o-HfO$_{2}$ (Pca2$_{1}$), (Sc$_\text{Hf}$–Ti$_\text{Hf}$) defect complex, charge 0, spin 1/2, about C1 symmetry, nucleus: Hf with 7 O at 2.02 to 2.30 Å, 2.3 Å from the atom with the most spin | PBEsol on HSE06 geometries (remark: a lower, rearranged state exists; the electron may be partly the host's own) | net spin on the atom (in its Voronoi cell) -0.008 electrons
an O vacancy with added H near the interface of amorphous ZrO2 on amorphous Al2O3, 1.9 Å into the amorphous Al2O3 from interface 1 | TASK (remark: one site in one model; a metastable level in HSE06; the passivant doesn't stay bonded at the defect; includes a wider rearrangement of the stack; the same calculation in HSE06 missed its lab check) | transition level above valence band of amorphous ZrO2 (+3/+2) 4.05 eV
GaN, (Mn$_\text{Ga}$–Sc$_\text{Ga}$) defect complex, charge +1, spin 3/2, about Cs symmetry, nucleus: Ga with 4 N at 1.93 to 2.01 Å, 3.2 Å from the atom with the most spin, mean of 2 alike | r2SCAN on HSE06 geometries (remark: the isotropic part lacks core polarization; in a test radical the isotropic part was over 25% off the all-electron value) | isotropic ⁶⁹Ga hyperfine coupling a 22.0 MHz | axial ⁶⁹Ga hyperfine coupling b (A∥ = a + 2b) 1.12 MHz
amorphous indium gallium oxide with an atomic In:Ga ratio of 2:1, O atom (bonded to 3 In; 2.80 Å from the defect) at an O vacancy holding one H (charge +1; as H on metal; the missing O was bonded to 2 In and 1 Ga; nearest metals In at 1.9 Å, Ga at 2.0 Å, In at 2.5 Å, In at 3.4 Å and In at 3.4 Å) | LAK on r2SCAN geometries (remark: such values missed their lab check; a learned potential made the glass) | quadrupole coupling C_Q of ¹⁷O 4.59 MHz
transition state for inward diffusion of S at TiSi(210) with mixed Si/Ti termination, axes b < c < a, 1.0 S atoms/nm², between its most stable site on the surface and that up to 2.15 Å deep | rev-vdW-DF2 (remark: the saddle leads to a state with a displaced host atom) | vibrational frequency of S in the fixed host (lower of two modes across the path) 334 cm⁻¹ | vibrational frequency of S in the fixed host (higher of two modes across the path) 444 cm⁻¹
Hf (P6$_{3}$/mmc), Fe$_\text{Hf}$ | PBEsol on r2SCAN geometries (remark: not checked against measurements) | solution energy (against bulk Fe) 1.09 eV
amorphous indium zinc oxide with an atomic In:Zn ratio of 1:1, O atom (bonded to 4 In; 3.27 Å from the defect) at an O vacancy (charge +2; the missing O was bonded to 3 In and 1 Zn; nearest metals In at 2.0 Å, Zn at 2.2 Å, In at 2.4 Å, In at 2.5 Å and In at 3.5 Å) | r2SCAN (remark: not checked against measurements; a learned potential made the glass; without the cell's charged background, about 0.2 eV higher per unit of positive charge; with the core hole its sign may differ) | initial-state O 1s binding-energy shift (relative to its element's mean in the defect-free film) 0.26 eV | initial-state O 1s binding-energy shift (relative to the same atom without the defect) -0.14 eV
reaction Ni(tmeda)Cl* + Al(CH3)3Cl* → Ni(tmeda)(CH3)Cl* + Al(CH3)2Cl* on Al/Ni-terminated NiAl(110), tmeda: tetramethylethylenediamine | r2SCAN+rVV10//rev-vdW-DF2 (remark: the same calculation in rev-vdW-DF2 missed its lab check; a lower minimum lies just before the saddle; only an estimate, as no saddle converged; further bonds break past the saddle) | activation barrier from the separately adsorbed reactants 0.93 eV
Si (Fd-3m), Be on Si's site at the perfect screw dislocation, Burgers vector 1/2⟨110⟩, line along ⟨110⟩, core structure: glide set, reconstructed with a double period, one defect per 15.4 Å of line | r2SCAN (remark: this method missed its lab check) | binding energy to the dislocation (positive if they attract, Fermi level 0.21 eV above the valence band) 0.66 eV | binding energy to the dislocation (positive if they attract, Fermi level 0.57 eV above the valence band) 0.31 eV
rhombohedral perovskite AlLaO$_{3}$, H$_\text{i}$, net magnetization 1 μB (q = 0), 0 μB (q = -1) | HSE06 (remark: one charge is never the lowest (negative U); such values missed their lab check) | relaxation energy (charge 0, from the geometry of charge -1) 1.36 eV | relaxation energy (charge -1, from the geometry of charge 0) 2.05 eV
monoclinic Ga$_{2}$O$_{3}$, Br$_\text{O}$, threefold-coordinated O site with two octahedral Ga neighbors, +1 charge state, free-carrier scattering neglected, defect concentration 1 × 10²⁰ cm⁻³ | r2SCAN + T-matrix and Boltzmann transport (remark: this method missed its lab check on dopants that give free carriers; the longest shear waves are probably too slow) | mean phonon-defect scattering rate from the mass change alone (1 THz) 0.070 ns⁻¹
AlN (P6$_{3}$mc), ordered alloy with tellurium at a site fraction x = 1/8 on the nitrogen sublattice, wurtzite, charge-neutral Al$_{8}$N$_{7}$Te supercell, space group P3m1, uniaxial tension along [0001], other stress components relaxed | r2SCAN (remark: the structure may change to another form before the highest stress) | volume change (at 19.6% tensile strain) 15.7 % | volume change (at 20% tensile strain) 16.1 % | volume change (at 20.6% tensile strain) 16.7 % | volume change (at 21.2% tensile strain) 17.3 % | volume change (at 22.5% tensile strain) 18.7 %
amorphous InGaZnO$_{4}$ surface carrying 6.9 × 10¹⁴ OH/cm², band of the O-H stretch of hydrogen-bonded OH bonded to Ga and In (the higher in wavenumber of 2 such; one mode per cell) at the reacting site before the step O-H* + O-WF5* → (O)2WF4* + HF (earlier: WF6 binds at O-H and loses F as HF), cell area 1.2 nm² | PBEsol (remark: not checked against measurements; one small patch, and a learned potential made the glass) | infrared intensity (per cell, field normal to the surface) 29 km/mol
3C-SiC (F-43m) with Pb on 1.56% of the Si sites (7.6×10²⁰ cm⁻³), periodic array of neutral dopants, at the undoped r2SCAN lattice, no spin-orbit coupling | HSE06 on r2SCAN geometries (remark: not checked against measurements) | number of free carriers per dopant in the host's bands 0.00 | calculated band gap of the undoped host 2.223 eV | calculated gap between the doped cell's filled and empty bands (at the sampled k-points) 2.208 eV
Ge(100)-(2×1), with one H on each dimer atom, gain peak (mostly the C-H stretch of CH2 bonded to C and N; the higher in wavenumber of 2 such) in the infrared difference spectrum (after less before, reacting groups only, field normal to the surface, 20 cm-1 line width) of the step Ge-H* + Hf(NEtMe)4 → Ge-NEtMe* + HfH(NEtMe)3, 1.3 nm² cell | r2SCAN+rVV10 (remark: the product may have lower forms) | harmonic wavenumber 2992 cm-1
BaO$_{3}$Zr (Pm$\bar{3}$m), cubic perovskite, uniaxial tension along [100], lateral stresses relaxed | RPBE (remark: not checked against measurements; in r2SCAN an instability sets in before the peak) | engineering tensile strain at the peak stress 20 %
chlorine-passivated Si$_{0.5}$Ge$_{0.5}$(100)-2×1 surface with a single Cl bonded to every dimer atom, etch step (*Si)SiCl3 → *SiCl + SiCl2(g) (SiCl2 leaving; once the site has reacted with 2 HCl), at the Si (initially Cl 2.04/2.04/2.04 Å, Si 2.38 Å) where the 2.04 Å and 2.38 Å bonds break, 1.22 nm² cell area | transition-state theory on HSE06-D3(BJ)//r2SCAN+rVV10 (remark: r2SCAN+rVV10 missed its lab check on barriers; includes the strain of a crowded layer; one random arrangement of the alloy) | log10 of the rate constant of crossing the barrier in s⁻¹ (25 °C) -15.0 | log10 of the rate constant of crossing the barrier in s⁻¹ (250 °C) -2.9 | log10 of the rate constant of crossing the barrier in s⁻¹ (600 °C) 3.6
polar orthorhombic ZrO$_{2}$ (No. 29) with 3.12% of the anions replaced by N and 1.56% of the O sites vacant to balance charge, (111) film at +2% biaxial strain, Zr32O61N2 cell, lowest unconstrained path found for polarization reversal in 32 formula units | LDA (remark: not checked against measurements; its saddle is one of uniform reversal) | switching barrier 14.3 meV per formula unit
transition state for conversion of SnCl$_{2}$F$_{2}$ and HF into SnClF$_{3}$ and HCl by homogeneous vapor-phase protonolysis, singlet-state reaction | ωB97X-D3(BJ) | magnitude of the imaginary frequency 583 cm-1 | total Hirshfeld charge on the first reactant's atoms 0.03 e
P on Ti's site in amorphous Ti42C17N41, mean over sites | r2SCAN (remark: not checked against measurements; a learned potential made the glass; only 2 sites gave a value; sites were chosen for an easy hop of the host's atom) | binding energy to a neighbouring Ti vacancy (positive if they attract) 0.80 eV
aqueous-phase reaction of HF$_{2}$⁻ with SiH(SiH$_{3}$)$_{2}$-SiH$_{3}$ (Si cluster model) that breaks the Si-Si bond, plus 6 explicit H2O, etchant conc. 1 M, proceeding associatively on a path other than the lowest found | PBE0-D3(BJ)/SMD//B3LYP-D4 (remark: this method missed its lab check) | Gibbs energy barrier at 25 °C (largest rise from the reactants or any minimum reached first) 139.1 kJ/mol
Al4Sb3As (P-43m), Bi on Al's site, an ordered alloy | r2SCAN+rVV10 | Bader charge of the Bi atom (defect charge +2) 0.30 e | Bader charge of the Bi atom (defect charge +1) 0.36 e | Bader charge of the Bi atom (defect charge 0) 0.43 e
the reaction TiI4* + SiCl3* → TiI3* + SiCl3I* on Si/Ti-terminated Ti5Si3(0001) | r2SCAN+rVV10//rev-vdW-DF2 (remark: this method puts whole depositions too far uphill; run without spin, with rev-vdW-DF2's change with spin added; the program warned about an electronic state) | reaction energy (each species adsorbed separately) 0.36 eV
rutile GeO$_{2}$, Bi$_\text{Ge}$ | r2SCAN | unpaired electrons (charge +1) 0.0 | unpaired electrons (charge 0) 1 | unpaired electrons (charge -1) 0.0 | local moment on the Bi atom (charge 0, in its PAW sphere) 0.20 μB
bixbyite La$_{2}$O$_{3}$, S$_\text{O}$ | DD-RSH-CAM (remark: r2SCAN misplaces the host's 4f levels; the host's gap may be too wide) | transition level above valence band (+2/0) 2.72 eV | transition level below conduction band (+2/0) 3.49 eV | transition level above valence band (0/-1) 5.43 eV | transition level below conduction band (0/-1) 0.78 eV
amorphous Al2O3 on amorphous InGaZnO4, Ga atom (bonded to 5 O at 1.81 to 2.21 Å; 3.7 Å from the defect's centre; 0.9 Å into the amorphous InGaZnO4 from the interface) at C on O's site with added H (charge +7; 4.6 Å into the amorphous InGaZnO4 from the interface) in a stack | PBEsol ΔSCF on HSE06 geometries (remark: atoms' shifts narrowly missed their lab check; one small model of the interface; includes a wider rearrangement of the stack; an unsure alignment; atoms move off their sites) | core-level Ga 2p binding-energy shift (relative to the mean line inside the amorphous InGaZnO4 without the defect) 1.48 eV | initial-state part of the Ga 2p shift (relative to the mean line inside the amorphous InGaZnO4 without the defect) 1.22 eV | final-state (screening) part of the Ga 2p shift (relative to the mean line inside the amorphous InGaZnO4 without the defect) 0.26 eV
amorphous Si2N2O with 1.7 NH2, 3.4 OH and 3.4 NH per nm², S atom (in CH3O3S, which has no bond to the surface; bonded to 3 O and C; accepting an H bond from N) of reacted MeSO3H (split into CH3O3S (with no bond to the surface) and H (on N)), coverage 0.85 per nm² | r2SCAN+rVV10 (remark: one small patch, and a learned potential made the glass; the surface is metastable, as it has a lower form; other products may be lower) | shortest bond length S-O 1.45 Å | longest bond length S-O 1.48 Å | bond length S-C 1.77 Å | hydrogen-bond length from H to its acceptor (accepted from N) 2.65 Å | height above the adsorbate-free surface's top heavy atom 0.9 Å
the aqueous cleavage of the Si-O bond of Si(OH)F2-OH by water (helped by H3PO4), 3 further explicit waters, etchant at 1 mol/L, associative path | ωB97M-V/C-PCM//B3LYP-D4 (remark: this method missed its lab check) | Gibbs energy barrier at 25 °C (largest rise from the reactants or any minimum reached first) 47.9 kJ/mol | log10 of the Eyring rate per bond in s⁻¹ (25 °C, 1 mol/L of etchant) 4.4
α-quartz SiO2(10-10) with 7.6 vicinal silanols per nm², after adsorbing 4.6 HF per nm², removal of one surface atom as H2O(g), 1.31 nm² surface cell | rev-vdW-DF2//r2SCAN+rVV10 (remark: not checked against measurements; an upper bound) | removal energy (at the easiest site found, with any ligands taken from the surface) 0.51 eV
gas-phase dissociative ionization e⁻ + ZrCl3(dmae) → ZrCl3⁺ + dmae + 2 e⁻, dmae: 2-dimethylaminoethoxo | ωB97M-V//ωB97X-D3(BJ) (remark: not checked against measurements) | thermochemical threshold energy at 0 K 13.49 eV
zinc-blende ZnS (F-43m), Nb on Zn's site | r2SCAN | Bader charge of the Nb atom (defect charge +3) 2.01 e | Bader charge of the Nb atom (defect charge +2) 1.84 e | Bader charge of the Nb atom (defect charge +1) 1.61 e | Bader charge of the Nb atom (defect charge 0) 1.35 e
Si$_{2}$Ti (Fddd), Os$_\text{Ti}$, chemical potentials bounded by the elemental phases or spontaneous vacancy formation, competing compounds not considered | optB86b-vdW on r2SCAN geometries (remark: not checked against measurements) | solution energy (Ti-rich, Os from bulk Os) 0.83 eV | solution energy (Si-rich, Os from bulk Os) -0.83 eV